Calculated properties

Calculations on Cs5PtSb2 (R-3m) with r2SCAN+rVV10 yield an absolute local spin moment on Pt including SOC of 0.26 μ_B and a total spin moment M_spin with spin–orbit coupling (SOC) of 0.88 μB per formula unit. Calculations on CaTa2F11 (Ibam) with r²SCAN yield an absolute local spin moment on Ta including SOC of 0.19 μ_B and a total spin moment M_spin with spin–orbit coupling (SOC) of 0.96 μB per formula unit. Calculations on Fr2WF6 (I4/mmm) with r2SCAN+U yield an absolute local spin moment on W including SOC of 0.89 μ_B and a total spin moment M_spin with spin–orbit coupling (SOC) of 1.93 μB per formula unit. With r²SCAN, we obtain for Fe6RhIr3 (P21/m) an absolute local spin moment on Rh including SOC of 1.12 μ_B, an absolute local spin moment on Ir including SOC of 0.95 μ_B and a total spin moment M_spin with spin–orbit coupling (SOC) of 22.94 μB per formula unit. With r²SCAN, we obtain for Fe2Rh3Ir4 (C2/m) an absolute local spin moment on Fe including SOC of 3.28 μ_B. Calculations on Ba2Pu2O7 (Imma) with r²SCAN yield an absolute local spin moment on Pu including SOC of 2.52 μ_B. Calculations on UZr3N4 (P2/c) with r²SCAN yield an absolute local spin moment on U including SOC of 0.98 μ_B. Calculations on La2MnPt4Sn3 (P-4m2) with r²SCAN yield an absolute local spin moment on Mn including SOC of 4.10 μ_B.